Simulation summary

r2SCAN+rVV10 run on adsorbed WOCl4 on a fluorinated α-Al2O3 (0001) surface carrying 15.3 bridging F atoms per nm², coverage 0.73 per nm², intact (remark: not checked against measurements) finished: adsorption energy (negative if bound) = -0.47 eV
r²SCAN run on fcc Cu Σ13(510)[001] STGB (remark: not checked against measurements) finished: work of separation (W_sep) = 2.78 J m⁻²
a collision-limit estimate on CCSD(T)//PBE0-D3(BJ) with Lindemann falloff run on gas-phase reaction WOI3 → WOI2 + I (remark: not checked against measurements) finished: log10(k_max / s⁻¹) at 300 °C in 100 Pa N2, with k_max an upper bound on the rate constant = -6.9
r2SCAN+rVV10 run on NH2 adsorbed at the bare (100) facet of TiN, coverage 0.86 per nm², intact (remark: this method missed its lab check) finished: adsorption energy (negative if bound) = -2.96 eV